| crystal | space group | theory | bulk modulus [GPa] |
|---|---|---|---|
| La4Zn3Ga | R-3m | PBEsol | 54 |
| Cs2TaBrCl3I2 | Fmm2 | r²SCAN | 11 |